Simulation summary

When Lu15ScO24 (space group C2, #5) is calculated with DFT-r2SCAN, the elastic constant (C46) is -0.2 GPa.
When Ca3Fe2TiO8 (space group P21) is calculated with r²SCAN+U and HSE06, the elastic constant (C46) is -0.4 GPa.
We ran DFT-r2SCAN on NaCaBe2(BO3)2F (space group Cc, #9) and found that its elastic constant (C11) is 207 GPa, its elastic constant (C12) is 38.5 GPa, its elastic constant (C13) is 28.8 GPa, its elastic constant (C22) is 215 GPa, its elastic constant (C23) is 29.5 GPa and its elastic constant (C33) is 130 GPa.
When La11Y5O24 (space group C2, #5) is calculated with DFT-r2SCAN, the elastic constant (C11) is 189 GPa, the elastic constant (C12) is 96.3 GPa, the elastic constant (C13) is 85.8 GPa, the elastic constant (C22) is 175 GPa, the elastic constant (C23) is 99.4 GPa and the elastic constant (C33) is 193 GPa.
We ran DFT-r2SCAN on Cu2C5NH4SCl (space group Pc, #7) and found that its elastic constant (C44) is 11.8 GPa, its elastic constant (C55) is 9.2 GPa, its elastic constant (C66) is 6.3 GPa, its elastic constant (C15) is -4.1 GPa, its elastic constant (C25) is -6.0 GPa and its elastic constant (C35) is -5.3 GPa.
When SrPbGeO4 (space group P2_12_12_1, #19) is calculated with DFT-r2SCAN, the elastic constant (C11) is 115 GPa, the elastic constant (C12) is 29.2 GPa, the elastic constant (C13) is 49.9 GPa, the elastic constant (C22) is 105 GPa, the elastic constant (C23) is 37.1 GPa and the elastic constant (C33) is 136 GPa.
We ran DFT-r2SCAN on CdZn2S3 (space group Cc) and found that its elastic constant (C44) is 24.6 GPa, its elastic constant (C55) is 23.6 GPa, its elastic constant (C66) is 31.9 GPa, its elastic constant (C15) is 11.5 GPa, its elastic constant (C25) is -10.5 GPa and its elastic constant (C35) is 0.3 GPa.
When wittichenite (BiCu3S3) is calculated with DFT-r2SCAN, the elastic constant (C44) is 23.4 GPa, the elastic constant (C55) is 23.8 GPa and the elastic constant (C66) is 12.1 GPa.
We ran DFT-r2SCAN on zirconium tungstate (space group Pmn2_1, #31) and found that its elastic constant (C11) is 127 GPa, its elastic constant (C12) is 64.8 GPa, its elastic constant (C13) is 49.3 GPa, its elastic constant (C22) is 94.2 GPa, its elastic constant (C23) is 53.8 GPa and its elastic constant (C33) is 138 GPa.
When Zr4O5N2 (space group I4cm, #108) is calculated with DFT-r2SCAN, the elastic constant (C11) is 439 GPa, the elastic constant (C12) is 130 GPa, the elastic constant (C13) is 123 GPa, the elastic constant (C33) is 427 GPa, the elastic constant (C44) is 92.7 GPa and the elastic constant (C66) is 98.6 GPa.
We ran DFT-r2SCAN on AgPtPS2 (space group Cmc2_1, #36) and found that its elastic constant (C44) is 11.1 GPa, its elastic constant (C55) is 42.5 GPa and its elastic constant (C66) is 28.8 GPa.
When Cd4Te3S (space group Pmn2_1, #31) is calculated with r²SCAN+rVV10 and r²SCAN, the elastic constant (C44) is 11.5 GPa, the elastic constant (C55) is 11.7 GPa and the elastic constant (C66) is 12.9 GPa.
When MgZnO2 (space group Pmc2_1, #26) is calculated with DFT-r2SCAN, the elastic constant (C11) is 209 GPa, the elastic constant (C12) is 115 GPa, the elastic constant (C13) is 103 GPa, the elastic constant (C22) is 201 GPa, the elastic constant (C23) is 102 GPa and the elastic constant (C33) is 186 GPa.
When AgAlSiS4 (space group I-4) is calculated with DFT-r2SCAN, the elastic constant (C11) is 65.4 GPa, the elastic constant (C12) is 23.4 GPa, the elastic constant (C13) is 40.3 GPa, the elastic constant (C33) is 62.7 GPa, the elastic constant (C44) is 26.9 GPa and the elastic constant (C66) is 22.5 GPa.
We ran r²SCAN+U and HSE06 on GaAlCrF6 (space group C2, #5) and found that its elastic constant (C44) is 11.0 GPa, its elastic constant (C55) is 9.7 GPa, its elastic constant (C66) is 13.9 GPa, its elastic constant (C15) is 0.8 GPa, its elastic constant (C25) is -5.9 GPa and its elastic constant (C35) is -3.2 GPa.
We ran DFT-r2SCAN on Pb3Zr2TiO9 (space group Cm, #8) and found that its elastic constant (C11) is 199 GPa, its elastic constant (C12) is 75.9 GPa, its elastic constant (C13) is 113 GPa, its elastic constant (C22) is 242 GPa, its elastic constant (C23) is 99.8 GPa and its elastic constant (C33) is 130 GPa.